Calculated properties

SmPd2Ga2 (I4/mmm, #139), (110)-plane biaxial strain: -1%; DFT (LDA); electronic DOS in a window of about ±0.2 eV centered on the Fermi energy: 2.417 states/eV per atom; spin polarisation near the Fermi level: 77.32 %; highest spin moment of any atom: 5.455 μ_B; E_strain: 1.575 meV atom⁻¹; mean in-plane stress σ∥ (positive = tensile): -1.287 GPa
ordered Hf0.5Zr0.5N (P-6m2, #187); DFT-PBE (remark: doubtful); Fermi velocity averaged over the Fermi surface: 4.721 10⁵ m/s
δ′-NbN (P63/mmc), started as NiAs type; DFT (r2SCAN) (remark: doubtful: it includes the strain energy of another functional's geometry); energy difference ΔE vs. the rock salt (B1) structure: -52.76 meV atom⁻¹
TiPtSe4 (P-3m1, #164); GFN1-xTB (tight binding) (remark: doubtful: it relaxed to a cell whose proportions differ from the given one's by over 8%); electronic DOS in a window of about ±0.2 eV centered on the Fermi energy: 0.835 states/eV per atom